Simulation summary

Formula	Space group	Method	min. optical phonon freq. at Γ (imag. as negative) [1/cm]
InGa3Sb2As2	Amm2	SevenNet-0 (machine-learned potential)	45.30